1. BeZnSe2 (Pna21), at 3 GPa: r²SCAN (remark: without LO-TO splitting) ω$_{max}$(Γ) 537 cm^-1
2. SnCuLa₃Se₇ (P6₃, hexagonal), +2.4% equibiaxial strain in (0001): r²SCAN (remark: without LO-TO splitting) ω$_{max}$(Γ) 266 cm^-1